DFT results

Compound, Symmetry, System, Method, Remark, Result
electron-impact ion-pair formation of Ga⁺ and I⁻ from gas-phase GaI, -, -, r2SCAN-D4//ωB97X-D3(BJ), not checked against measurements, thermochemical threshold energy at 0 K 6.67 eV
the gas-phase dissociative ionization e⁻ + SiH2(OH2) → SiH(OH2)⁺ + H + 2 e⁻, -, -, CCSD(T)//ωB97X-D3(BJ), not checked against measurements, thermochemical threshold energy at 0 K 9.65 eV
bare (110) face of molybdenum, -, "tetrakis(dimethylamido)hafnium adsorbed, slab cell with a surface area of 1.12 nm²", r2SCAN+rVV10, -, "change in the cell's dipole moment on adsorption (positive if its positive end points outward) 1.02 e Å; change in work function on adsorption -1.68 eV; zero-point correction to the adsorption energy 0.01 eV; harmonic entropy of adsorption (250 °C, 1 bar) -293 J/(mol K)"
a 4-atom Co cluster on Ta(110), -, "lowest form found, unreacted with the surface", RPBE, the same calculation in r2SCAN+rVV10 missed its lab check, binding energy per atom against isolated adatoms (positive if bound) -0.06 eV; energy to detach one atom as an isolated adatom 0.01 eV; energy per atom relative to the bulk metal 0.04 eV; binding energy per atom against free atoms (positive if bound) 4.31 eV; energy to split into adsorbed clusters of 2 and 2 atoms -0.02 eV
alpha-quartz SiO2, P3221, "Cu on Si's site, net spin 3 μB at charge 0 and 2 μB at charge -1", DD-r2SCAN, such values missed their lab check, vertical emission energy if radiative (electron capture at charge 0) 5.41 eV; vertical photoionization energy (electron release from charge -1) 8.62 eV; vertical emission energy if radiative (hole capture at charge -1) 1.96 eV; vertical photoionization energy (hole release from charge 0) 5.17 eV
tetragonal (P42/nmc) ZrO2 with Si on 6.25% of the cation sites, -, "clamped to the polar phase's (111) plane at -3% biaxial strain, in its own lowest orientation, one quasi-random Zr30Si2O64 cell", DFT-LDA, "not checked against measurements; the tetragonal cell is distorted, and is tetragonal only on average", shortest edge of the pseudocubic cell 4.999 Å; middle edge of the pseudocubic cell 5.004 Å; longest edge of the pseudocubic cell 5.160 Å
clean monoclinic WO3(001), -, "ordered monolayer of the sulfonic acid C12H26O3S (R-SO3H → RSO3* + H*, R = dodecyl, H* on a surface anion), packing density 3.69 molecules/nm², 2 per supercell", r2SCAN+rVV10 on rev-vdW-DF2 geometries, "this kind of calculation missed its lab check; such changes were mostly too negative; protons moved, so the layer isn't quite the equation's product", "change in work function on coating (the step in the vacuum level, with no band bending) -0.68 eV"
"freestanding (101)-oriented HfO2 thin film 8 cation layers thick, cut from the ferroelectric orthorhombic Pca2_1 phase", -, "peroxide-type oxygen adsorption on both sides, 3 O per side per 36 Å² cell, polar c-axis", r2SCAN+rVV10, the same calculation in HSE06 missed its lab check; it may have no barrier to the lower form; only metastable; the k-mesh can miss a band edge, "ionisation energy (from the bulk band edge, polarization's positive face) 6.55 eV; ionisation energy (from the bulk band edge, polarization's negative face) 9.42 eV"
Si(001)-(2×1):H surface (termination intact outside the sites involved), -, "band of the antisymmetric Ge-H stretch of GeH3 bonded to Si (mixed with the antisymmetric Ge-H stretch of GeH3 bonded to Ge; 2 modes per cell) at the reacting site after the step Ge2H6(g) → GeH3* + GeH3* (at neighbouring atoms of two dimers in one row (bare Si and bare Ge)), A_cell = 2.4 nm²", rev-vdW-DF2, not checked against measurements; the product may have lower forms, "infrared intensity (per cell, field normal to the surface) 0.2 km/mol"
(111) SrF2 surface, -, "reaction Sr* + F* + CH3OH(g) → Sr(OCH3)* + HF(g) at a top Sr atom (originally bonded to 7 F), A = 1.29 nm² per surface cell", HSE06-D3(BJ)//r2SCAN+rVV10, not checked against measurements, reaction energy of the ligand's uptake 0.79 eV
a-InZnO (In:Zn = 1:5), -, "O atom (bonded to 1 In and 3 Zn; 2.75 Å from the defect) at an O vacancy holding one H (charge -1; as H on metal; the missing O was bonded to 1 In and 3 Zn; nearest metals Zn at 1.8 Å, Zn at 2.2 Å, In at 2.3 Å, Zn at 2.5 Å and Zn at 3.1 Å)", DFT (r2SCAN), "not checked against measurements; a learned potential made the glass; it may ionize in a larger cell; metals trap two of the electrons, and in HSE06 such forms are almost never as stable as charge +1; without the cell's charged background, about 0.2 eV higher per unit of positive charge; with the core hole its sign may differ", initial-state O 1s binding-energy shift (relative to its element's mean in the defect-free film) 0.00 eV; initial-state O 1s binding-energy shift (relative to the same atom without the defect) 0.10 eV
2H-molybdenum(IV) sulfide, -, molybdenum-site manganese, r2SCAN+rVV10, -, "unpaired electrons (charge 0) 1; unpaired electrons (charge -1) 2; unpaired electrons (charge -2) 3; local moment on the Mn atom (charge 0, in its PAW sphere) 1.92 μB; local moment on the Mn atom (charge -1, in its PAW sphere) 2.15 μB; local moment on the Mn atom (charge -2, in its PAW sphere) 2.53 μB"